DFT (r2SCAN) gives an O atom (bonded to 2 In and 1 Ga; 3.34 Å from the defect) at interstitial H (charge -1; as a hydroxyl; nearest metals Zn at 2.4 Å, Ga at 2.4 Å, Ga at 2.5 Å, In at 2.7 Å and Zn at 2.7 Å) in non-crystalline InGaZnO4 formed by cooling at 270 kelvin per picosecond (remark: such values missed their lab check; a learned potential made the glass; the structure isn't a minimum in HSE06; it may ionize in a larger cell; metals trap two of the electrons, and in HSE06 such forms are almost never as stable as charge +1) an oxygen-17 quadrupolar coupling C_Q of 5.64 MHz and an electric-field-gradient (EFG) asymmetry η of 0.56.